orthopyroxene GeMgO3, Ho_Mg, crystallographic site 8c, frac. coords. [0.16, 0.12, 0.51] by r2SCAN with HSE06 band edges => N_unpaired (excluding 4f, q = +1) 0.00, N_unpaired (excluding 4f, q = 0) 1, N_unpaired (excluding 4f, q = -1) 0.00
ClErMoO4 [C2/m, monoclinic], Er_Mo by r2SCAN with HSE06 band edges => N_unpaired (excluding 4f, q = +1) 0.00, N_unpaired (excluding 4f, q = 0) 1, N_unpaired (excluding 4f, q = -1) 0.00, N_unpaired (excluding 4f, q = -2) 1, N_unpaired (excluding 4f, q = -3) 0.00
Ag2 Al1 In1 O4 [P-3m1, no. 164], Ho-for-Ag substitution by r2SCAN with HSE06 band edges (remark: further charges may be stable) => N_unpaired (excluding 4f, q = +2) 0.00, N_unpaired (excluding 4f, q = +1) 1
Tb3ONSe2 [C2/m], Tb vacancy, site 4i at 0.19 0 0.68 by r2SCAN with HSE06 band edges => N_unpaired (excluding 4f, q = +3) 0.00, N_unpaired (excluding 4f, q = +2) 1, N_unpaired (excluding 4f, q = +1) 0.00, N_unpaired (excluding 4f, q = -1) 0.00, N_unpaired (excluding 4f, q = -2) 1, N_unpaired (excluding 4f, q = -3) 0.00
SmOF [R-3m], Mg on Sm's site by r2SCAN with HSE06 band edges (remark: further charges may be stable) => N_unpaired (excluding 4f, q = 0) 1, N_unpaired (excluding 4f, q = -1) 0.00
KErO2 [R-3m], Er vacancy by r2SCAN with HSE06 band edges => N_unpaired (excluding 4f, q = -2) 1, N_unpaired (excluding 4f, q = -3) 0.00
CaF2 [Fm-3m], Tb on Ca's site by r2SCAN with HSE06 band edges (remark: further charges may be stable) => N_unpaired (excluding 4f, q = +1) 0.00, N_unpaired (excluding 4f, q = 0) 1
Er2HfS5 [Pnma, orthorhombic], Zr_Er by r2SCAN with HSE06 band edges (remark: further charges may be stable) => N_unpaired (excluding 4f, q = +1) 0.00, N_unpaired (excluding 4f, q = 0) 1